First-principles data

MnTl2SiSe4 (space group I-42m, No. 121) | DFT (r2SCAN) | directionally averaged hole effective mass (harmonic mean): 1.692 m_0 | highest spin moment of any atom: 4.450 μ_B
CdNa2SiS4 (space group I-42m, No. 121) | MN15-L | directionally averaged hole effective mass (harmonic mean): 1.347 m_0
AlCuTe2 (space group I-42d, No. 122), -1.5% (001) biaxial strain | DFT (r2SCAN) | directionally averaged hole effective mass (harmonic mean): 0.296 m_0 | ΔE vs. the undeformed cell: 2.989 meV/atom | direction-averaged in-plane stress σ_ip (positive for tension): -1.212 GPa
SiH4 (space group C2/c, No. 15) | rev-vdW-DF2 | directionally averaged hole effective mass (harmonic mean): 1.397 m_0 | median optical excitation energy: 8.344 eV